First-principles data

Crystal	Symmetry	Case	Theory	Remark	Result
β-Si3N4	-	O in an interstitial position, charge +1, C1 symmetry, local vibrational mode: the only one, mainly a stretch of N-O	PBEsol at r2SCAN's lattice	-	harmonic wavenumber 1246 cm-1
dimerized Si(100) slab (2×1 reconstruction, one terminal H per dimer atom)	-	band of the C-C stretch of CH bonded to two C and Hf (2 modes per cell) at the reacting site after the step Si-H* + HfCp(NMe2)3 → Si-Hf(C5H5)(NMe2)2* + HNMe2, simulation cell of 1.2 nm²	DFT (PBEsol)	the product may have lower forms	harmonic wavenumber (intensity-weighted mean) 1375 cm-1
α-cristobalite SiO2(101) with 4.9 single silanols per nm²	-	band of the wag of CH2 bonded to C and N (mixed with the umbrella of CH3 bonded to C; 3 modes per cell) at the reacting site after the step O-H* + Hf(NEtMe)4 → O-Hf(NEtMe)3* + HNEtMe, 1.6 nm² cell	rev-vdW-DF2	such values missed their lab check in r2SCAN+rVV10; the product may have lower forms	harmonic wavenumber (intensity-weighted mean) 1335 cm-1
bare α-Al2O3(0001) slab	-	band of the rock of CH3 bonded to Si (mixed with the antisymmetric Si-C stretch of CH3 bonded to Si; the 2nd highest in wavenumber of 3 such; 2 modes per cell) at the reacting site after the step SiMe3(NMe2) → SiMe3* + NMe2*, simulation cell of 1.4 nm²	rev-vdW-DF2	such values missed their lab check in r2SCAN+rVV10; the product may have lower forms	harmonic wavenumber (intensity-weighted mean) 766 cm-1
Si0.5Ge0.5(100)-(2×1) at 1 ML H coverage (one H on each dimer atom)	-	band of the antisymmetric C-H stretch of CH3 bonded to N (the lower in wavenumber of 2 such; 9 modes per cell) at the reacting site after the step Si-H* + Hf(NMe2)4 → Si-Hf(NMe2)3* + HNMe2, simulation cell of 1.2 nm²	DFT (PBEsol)	one random arrangement of the alloy; the product may have lower forms	harmonic wavenumber (intensity-weighted mean) 2915 cm-1
AlN(10-10) with NH2 and H coadsorbed one per site on all first-layer Al and N atoms respectively	-	band of the antisymmetric deformation of CH3 bonded to N (12 modes per cell) at the reacting site after the step N-H* + Hf(NMe2)4 → N-Hf(NMe2)3* + HNMe2, simulation cell of 0.9 nm²	rev-vdW-DF2	the product may have lower forms	harmonic wavenumber (intensity-weighted mean) 1429 cm-1
α-GaN	-	defect pair of Ca incorporated on the Ga sublattice and Li incorporated on the Ga sublattice, charge -2, Cs symmetry, local vibrational mode: the highest of 5 found about its light atoms, mainly a stretch of N-Li, in a phonon gap	RPBE at r2SCAN's lattice	its lab check passed, but had no case like this; the defect has a further local mode, which wasn't calculated; further local modes may be missing	harmonic wavenumber 494 cm-1
hydroxylated m-HfO2(-111) surface (OH coverage: 2.3 nm⁻² terminal, 2.3 nm⁻² bridging)	-	band of the torsion of CH3 bonded to Si (one mode per cell) at the reacting site after the step O-H* + SiMe2(NMe2)2 → O-SiMe2(NMe2)* + HNMe2, simulation cell of 1.3 nm²	r2SCAN+rVV10	such values missed their lab check in r2SCAN+rVV10; the product may have lower forms; less sure, as it couples to atoms that were held	harmonic wavenumber 325 cm-1
β-Ga2O3	C2/m	Ca on Ga's site next to interstitial H, charge 0, at a 6-fold site of Ga, C1 symmetry, local vibrational mode: the 3rd highest of 3, a bend or wag of H across its bond to O	DFT (r2SCAN)	-	harmonic wavenumber 945 cm-1; harmonic wavenumber (80-site cell, one k-point) 960 cm-1; harmonic wavenumber (¹⁸O in place of ¹⁶O at an O 1.00 Å from the defect's H) 942 cm-1
4H-SiC	-	defect pair of C on the Si site and a native C interstitial, 4H polytype, charge -1, Cs symmetry, local vibrational mode: the highest of 2, shared by the defect's C and C	DFT (r2SCAN)	-	harmonic wavenumber 1331 cm-1; harmonic wavenumber (¹³C in place of ¹²C at both of the defect's C) 1280 cm-1
gaseous LaI3⁺	-	doublet, rearranged, cation of: lanthanum triiodide	ωB97X-D3(BJ)	-	harmonic wavenumber (mode 1 of 6 in ascending order) 30 cm-1; harmonic wavenumber (mode 2 of 6 in ascending order) 34 cm-1; harmonic wavenumber (mode 3 of 6 in ascending order) 109 cm-1; harmonic wavenumber (mode 4 of 6 in ascending order) 150 cm-1; harmonic wavenumber (mode 5 of 6 in ascending order) 204 cm-1; harmonic wavenumber (mode 6 of 6 in ascending order) 236 cm-1
adsorbate-free Ru(0001)	-	band of the C-H stretch of CH3 bonded to Ru and Si (the highest in wavenumber of 3 such; 2 modes per cell) at the reacting site before the step Cl* + SiMe3* → SiMe3Cl (earlier: SiMe3Cl dissociates at its bond to Cl), simulation cell of 1.0 nm²	DFT (PBEsol)	such values missed their lab check in r2SCAN+rVV10	harmonic wavenumber (intensity-weighted mean) 2963 cm-1